DFT results

r2SCAN predicts that the (211) surface of As1 B4 P3 (I-42m) has an E_surf of 1.97 J m-2.

r²SCAN+rVV10 predicts that the (101) surface of Se2 Sn1 (P2/m) has an E_surf of 0.19 J m-2.

r2SCAN predicts that the (10-11) surface of C2 Hf1 W1 (P63/mmc) has an E_surf of 3.00 J m-2.

r2SCAN predicts that the (001) surface of BaFeO4 (Pnma) has an E_surf of 0.36 J m-2.

r²SCAN+rVV10 predicts that the (10-10) surface of Be3 Te4 Zn1 (P3m1) has an E_surf of 0.45 J m-2.

r2SCAN predicts that the (100) surface of Sn(PO4)(OH)·H2O (P-1) has an E_surf of 0.44 J m-2.

r2SCAN predicts that the (001) surface of La3Cu2Sb4 (I-42d) has an E_surf of 0.80 J m-2.

r2SCAN predicts that the (015) surface of Al2 Ir3 Li2 Ru3 Sn3 Ta5 (Imm2) (remark: may be polar) has an E_surf of 2.21 J m-2.

r2SCAN predicts that the (011) surface of Ba3 Ge2 Sr1 (P21/m) has an E_surf of 0.53 J m-2.

r2SCAN predicts that the (221) surface of Li2PtSn (F-43m) has an E_surf of 0.87 J m-2.

r2SCAN gives the (111) surface of Co1 Ru1 Zr2 (Fm-3m) an E_surf of 2.18 J m-2.

r2SCAN predicts that the (010) surface of danburite (CaSi2B2O8) has an E_surf of 0.94 J m-2.

r²SCAN+rVV10 gives the (10-17) surface of Mg4Sc5In3S16 (R-3m) (remark: may be polar) an E_surf of 0.91 J m-2.

r2SCAN predicts that the (310) surface of Lu2 O7 Pb2 (Fd-3m) has an E_surf of 1.27 J m-2.

r2SCAN gives the (100) surface of F27 H24 Mg8 N6 Ru1 Tl3 (P1) (remark: may be polar) an E_surf of 0.71 J m-2.

r²SCAN+rVV10 predicts that the (01-1) surface of O11 P2 Si3 (P1) (remark: may be polar) has an E_surf of 1.47 J m-2.

r2SCAN predicts that the (110) surface of Fe1 La2 Pd6 (Fm-3m) has an E_surf of 1.35 J m-2.

r2SCAN predicts that the (100) surface of LiLa2RuO6 (P21/c) has an E_surf of 1.07 J m-2.

r²SCAN+rVV10 gives the (100) surface of rock-salt ThN (Fm-3m) an E_surf of 1.49 J m-2.

r2SCAN predicts that the (0001) surface of LiTaIr3 (R-3m) has an E_surf of 0.73 J m-2.

r2SCAN predicts that the (110) surface of brownmillerite Sr2In2O5 (Ima2) has an E_surf of 1.26 J m-2.

r²SCAN+rVV10 predicts that the (001) surface of Nb2 S4 Se1 Sn1 (P-1) has an E_surf of 0.20 J m-2.

r²SCAN+rVV10 predicts that the (30-1) surface of Sr4AcAsSe4 (P21/m) has an E_surf of 0.56 J m-2.

r2SCAN gives the (012) surface of Al2 N4 Ta1 V1 (Pmmn) an E_surf of 2.60 J m-2.